According to HSE06-D3(BJ) on r2SCAN+rVV10 geometries, 3R-stacked bilayer WS2 (AbA BcB) (sites lettered from the bottom, anions in capitals) (remark: not checked against measurements) has an electrostatic potential step Δφ across the slab (vacuum above minus below) of -47.6 mV.

According to HSE06-D3(BJ) on r2SCAN+rVV10 geometries, a van der Waals stack of 5 MoS2 sheets in the order AbA, BaB, AcA, BaB, AbA (sites lettered from the bottom, anions in capitals) (remark: not checked against measurements) has an electrostatic potential step Δφ across the slab (vacuum above minus below) of 0.0 mV and a vertical 2D polarization (up is positive) of 0.000 pC/m.

According to HSE06-D3(BJ) on r2SCAN+rVV10 geometries, an antiparallel PtS2/GaS heterobilayer with AbbA AcB stacking (PtS2 on top) (sites lettered from the bottom, anions in capitals, strained to a common lattice) (remark: not checked against measurements) has an electrostatic potential step Δφ across the slab (vacuum above minus below) of -31.5 mV.

According to rev-vdW-DF2, monolayer WSe2 capped with one MoSSe layer (S-Mo-Se, Se facing up) in AbA BaB stacking order (sites lettered from the bottom, anions in capitals, strained to a common lattice) (remark: not checked against measurements) has an electrostatic potential step Δφ across the slab (vacuum above minus below) of 599.7 mV, an interlayer shear mode frequency in the rigid-layer approximation of 17.7 cm⁻¹ and an out-of-plane rigid-layer mode frequency of 31.3 cm⁻¹.

At the optB86b-vdW level, a 180°-twisted SnS2 bilayer with AbC AcB stacking (at -2% biaxial strain, sites lettered from the bottom, anions in capitals) (remark: not checked against measurements) shows an electrostatic potential step Δφ across the slab (vacuum above minus below) of 10.4 mV, an interlayer shear mode frequency in the rigid-layer approximation of 19.0 cm⁻¹, an out-of-plane rigid-layer mode frequency of 32.2 cm⁻¹ and a site-averaged interlayer electrostatic potential difference φ_upper − φ_lower of 11.2 mV.

According to HSE06-D3(BJ) on r2SCAN+rVV10 geometries, an antiparallel bilayer of SnS2 on H-MoTe2 in AbA CbA stacking (sites lettered from the bottom, anions in capitals, strained to a common lattice) (remark: not checked against measurements) has an electrostatic potential step Δφ across the slab (vacuum above minus below) of -44.0 mV.

At the rev-vdW-DF2 in Quantum ESPRESSO on VASP's geometries level, monolayer WSe2 capped with one WSSe layer (Se-W-S, S facing up) in AbA BaB stacking order (sites lettered from the bottom, anions in capitals, strained to a common lattice) (remark: not checked against measurements; a Janus layer's step is sensitive to this code's pseudopotentials) shows an electrostatic potential step Δφ across the slab (vacuum above minus below) of -640.4 mV.

At the rev-vdW-DF2 level, a 180°-twisted ZrSe2 bilayer with AbC AcB stacking (under a vertical pressure of 8 GPa, sites lettered from the bottom, anions in capitals) (remark: not checked against measurements) shows an electrostatic potential step Δφ across the slab (vacuum above minus below) of 81.8 mV, an interlayer shear mode frequency in the rigid-layer approximation of 28.6 cm⁻¹, an out-of-plane rigid-layer mode frequency of 66.6 cm⁻¹ and a site-averaged interlayer electrostatic potential difference φ_upper − φ_lower of 59.6 mV.

According to HSE06-D3(BJ) on r2SCAN+rVV10 geometries, a parallel bilayer of H-WTe2 on H-MoTe2 in AbA AbA stacking (sites lettered from the bottom, anions in capitals, strained to a common lattice) (remark: not checked against measurements) has an electrostatic potential step Δφ across the slab (vacuum above minus below) of 13.5 mV.

According to HSE06-D3(BJ) on r2SCAN+rVV10 geometries, a bilayer of WSSe (S-W-Se from the bottom) on MoSSe (Se-Mo-S from the bottom) in AbA BcB stacking (sites lettered from the bottom, anions in capitals, strained to a common lattice) (remark: not checked against measurements) has an electrostatic potential step Δφ across the slab (vacuum above minus below) of -66.3 mV.

According to HSE06-D3(BJ) on r2SCAN+rVV10 geometries, a 3-layer stack of InSe in AbbA BccB AbbA stacking (sites lettered from the bottom, anions in capitals) (remark: not checked against measurements) has an electrostatic potential step Δφ across the slab (vacuum above minus below) of 0.0 mV and a vertical 2D polarization (up is positive) of 0.000 pC/m.

At the rev-vdW-DF2 in Quantum ESPRESSO on VASP's geometries level, bilayer α-In2Se3 with AcBbA BcCaB stacking (tetrahedral sides facing each other) (sites lettered from the bottom, anions in capitals) (remark: not checked against measurements; a layer's own planes slip at some shifts, so it may keep its form only by symmetry) shows an electrostatic potential step Δφ across the slab (vacuum above minus below) of -9.8 mV.

At the HSE06-D3(BJ) on r2SCAN+rVV10 geometries level, a 7-layer stack of H-MoTe2 in AbA BcB CaC AbA BcB CaC AbA stacking (sites lettered from the bottom, anions in capitals) (remark: not checked against measurements) shows an electrostatic potential step Δφ across the slab (vacuum above minus below) of -317.6 mV and a vertical 2D polarization (up is positive) of -2.812 pC/m.

At the HSE06-D3(BJ) on r2SCAN+rVV10 geometries level, a bilayer of H-WSTe (Te-W-S from the bottom) on WSe2 in AbA AbA stacking (sites lettered from the bottom, anions in capitals, strained to a common lattice) (remark: not checked against measurements) shows an electrostatic potential step Δφ across the slab (vacuum above minus below) of -1470.0 mV.

According to HSE06-D3(BJ) on r2SCAN+rVV10 geometries, a vertical heterostructure of WS2, MoS2 and WS2 monolayers stacked AbA CaC AcA from the bottom up (sites lettered from the bottom, anions in capitals, strained to a common lattice) (remark: not checked against measurements) has an electrostatic potential step Δφ across the slab (vacuum above minus below) of 49.0 mV and a vertical 2D polarization (up is positive) of 0.434 pC/m.

According to optB86b-vdW, an antiparallel bilayer of Bi2Se3 on InSe midway between AbbA BaCbA and AbbA CbAcB stacking (sites lettered from the bottom, anions in capitals, strained to a common lattice) (remark: not checked against measurements) has an electrostatic potential step Δφ across the slab (vacuum above minus below) of 0.0 mV.